| crystal | case | method | remark | result |
|---|---|---|---|---|
| gaseous VOF3 | name: trifluorooxovanadium | ωB97M-V//ωB97X-D3(BJ) | - | contribution of oxygen 2p atomic orbitals to the molecular orbital that loses an electron on vertical ionization 66 %; contribution of fluorine 2p atomic orbitals to the molecular orbital that loses an electron on vertical ionization 21 %; contribution of vanadium 3d atomic orbitals to the molecular orbital that loses an electron on vertical ionization 11 %; rms radius of the hole orbital for vertical ionization 1.4 Å |
| amorphous In-Ga oxide (In:Ga = 1:2) | Ga atom (neighbours O at 1.83, 1.91, 1.99, 2.02 and 2.11 Å; nearest metal Ga at 2.98 Å; 2.09 Å from the defect) at an O vacancy (charge +1; the missing O was bonded to 1 In and 3 Ga; nearest metals In at 2.0 Å, Ga at 2.1 Å, Ga at 2.2 Å, Ga at 2.4 Å and Ga at 3.1 Å) | HSE06 on r2SCAN geometries | a learned potential made the glass; this form is never the stable one in HSE06 | spin-up minus spin-down s-electron count in the atomic PAW sphere 0.010 electrons; p spin population ρ_p inside the atom's PAW sphere 0.009 electrons; spin-up minus spin-down d occupation in the atom's PAW sphere 0.002 electrons |
| monoclinic HfO2 | C_O–S_O center, charge +2, at a 3-fold site of O, C1 symmetry, atom: the defect's C, with 1 O, 1 S and 2 Hf as neighbours | RPBE at r2SCAN's lattice | the structure may be metastable in r2SCAN | Einstein wavenumber ν̃_E in the stiffest direction with the remaining atoms held fixed 758 cm⁻¹ |
| amorphous SiO2 with 4.1 OH per nm² | C atom (bonded to 3 H and N; one of 6 alike) of intact adsorbed Al(NMe2)3, coverage 0.69 per nm² | r2SCAN ΔSCF on r2SCAN+rVV10 geometries | its lab check passed, but had no case like this; one small patch, and a learned potential made the glass; the surface is metastable, as it has a lower form; at best metastable, as a reacted form is lower | carbon 1s ionisation energy referred to the adsorbate-free surface's vacuum level after calibration against a single measured line 290.98 eV |
| dissociative ionization of gas-phase CoCl2(OH) by electron impact to give CoCl(OH)⁺ + Cl + 2e⁻ | - | B2GP-PLYP-D3(BJ)//ωB97X-D3(BJ) | not checked against measurements | 0 K thermochemical threshold energy 11.85 eV |
| ZrSiO4 (amorphous) | reaction Si-O + H2O → Si-OH + H-O of one molecule with one Si-O bond, at one typical 1.64 Å bond of the attacked SiO4 unit, leaving O shared by 1 Si and 2 Zr, its other bonds at 113° and 132° to this one | PBE0-D3(BJ) on r2SCAN+rVV10 geometries | not checked against measurements; a learned potential made the glass; other bonds change too; the search is unsure in glasses with a metal | ΔE(free molecule + empty glass → pre-reaction complex) -0.93 eV |
| gas-phase ion-pair formation e⁻ + GeMe(SiH3) → Ge(SiH3)⁺ + CH3⁻ + e⁻ | - | r2SCAN-D4//ωB97X-D3(BJ) | not checked against measurements | 0 K thermochemical threshold energy 10.29 eV |
| antipolar orthorhombic (Pbca) HfO2 with Ba on 9.38% of the cation sites and compensating vacancies on 4.69% of the O sites | stress-free, one quasi-random Hf29Ba3O61 cell | r2SCAN+rVV10 | - | effective coordination number around Ba 6.6; mean bond length of barium atoms 2.581 Å; effective coordination number around Hf 6.4; mean bond length of hafnium atoms 2.124 Å; effective coordination number around O 3.2; mean bond length of oxygen atoms 2.128 Å |